Computed values

We ran r²SCAN on ThCoSi3 (thorium cobalt silicide) (space group I4mm) and found that its imaginary part of the dielectric constant due to interband transitions at 0.5 eV is 34, its imaginary part of the dielectric constant due to interband transitions at 0.75 eV is 42, its imaginary part of the dielectric constant due to interband transitions at 1 eV is 25, its imaginary part of the dielectric constant due to interband transitions at 1.25 eV is 26, its imaginary part of the dielectric constant due to interband transitions at 1.5 eV is 26 and its imaginary part of the dielectric constant due to interband transitions at 2 eV is 27.
When Li2BaNpF8 (lithium barium neptunium fluoride) (space group C2) is calculated with r2SCAN+U, the μ_0M is 0.21 T.
We ran r²SCAN on the Ag-In-Ga compound AgIn6Ga2 (space group C2/m) and found that its unscreened intraband plasma energy is 7.12 eV, its lowest bare plasma energy over all polarisations is 5.67 eV, its first (lowest) plasmon energy is 11.27 eV, its −Re(ε)/Im(ε) at a wavelength of 633 nm is 1.8, its solar absorptance of an opaque sample is 14 % and its luminous transmittance of a 10 nm thick film is 14 %.
We ran r²SCAN on LaPd2Cu (space group Pnma) and found that its real dielectric function ε_1(633 nm) is 3.9 and its imaginary part of the dielectric function at 633 nm is 19.
We ran r²SCAN on MgB9N (space group R-3m) and found that its bulk modulus B is 216 GPa.
We ran r²SCAN on DyAuGe (space group P63mc) and found that its shear elastic modulus is 50.9 GPa, its Young's modulus (Y) is 131 GPa, its Poisson's ratio σ is 0.29, its crystallographic density D_x is 11.5 g/cm³, its bulk modulus (K) is 100 GPa and its universal anisotropy index A^U is 0.26.
We ran HSE06 on In2HfF6 (indium hafnium fluoride) (space group C2/m) and found that its calculated bandgap energy is 3.2 eV.
We ran r2SCAN+rVV10 on LiTlCl4 (lithium thallium chloride) (space group C2/m) and found that its hole density-of-states effective mass is 8.4 m0, its valence-band effective DOS at 300 K is 6.1e+20 per cm³ and its energy spacing of the two uppermost valence bands is 0.02 eV.
When Pr4NaN2I7 (space group Pna2_1) is calculated with r2SCAN+rVV10, the shortest Pr–N bond length is 2.32 Å, the shortest Na–I bond length is 3.02 Å and the shortest Pr–I bond length is 3.13 Å.
We ran r²SCAN on the La-Ni-Ag compound La2NiAg2 (space group C2/m) and found that its shortest Ni–Ag bond length is 2.62 Å and its shortest La–Ni bond length is 2.89 Å.
When ZnRbBP2O8 (space group P-1) is calculated with r²SCAN, the m_h* at 13° from [01−1] is 17 m0, the m_h* at 3° from [111] is 19 m0 and the m_h* at 13° from [1−1−1] is 25 m0.
We ran r²SCAN on the Rh-Au-Al compound RhAuAl2 (space group P4/mmm) and found that its R at λ = 450 nm is 49 %, its R at λ = 550 nm is 51 %, its R at λ = 633 nm is 52 % and its R at λ = 650 nm is 57 %.
We ran r²SCAN on the Ce-Ag-Al compound CeAgAl3 (space group I4mm) and found that its shortest Ag–Al bond length is 2.52 Å and its shortest Ce–Al bond length is 3.21 Å.
We ran r2SCAN+U shifted to the HSE06 gap on InTiMoO6 (indium titanium molybdenum oxide) (space group P4_2nm) and found that its static index of refraction (electronic only) is 2.47, its ε_inf is 6.12, its n(589 nm) is 2.74, its Δn(λ → ∞) is 0.007, its Δn(589 nm) is 0.047 and its photon energy at which the direct absorption coefficient reaches 1 μm⁻¹ is 2.16 eV.
When Mo12Ge3Si (space group Pmmm) is calculated with r²SCAN, the silicon electric field gradient (V_zz) is -0.24 ×10²¹ V/m² and the (V_xx − V_yy)/V_zz at the Si site is 0.25.
We ran r2SCAN+rVV10 on Na3LiHf2Te6 (sodium lithium hafnium telluride) (space group C2/m) and found that its avg. Bader vol. (Na) is 9.9 Å3, its avg. Bader vol. (Li) is 4.2 Å3, its avg. Bader vol. (Hf) is 15.0 Å3 and its avg. Bader vol. (Te) is 45.9 Å3.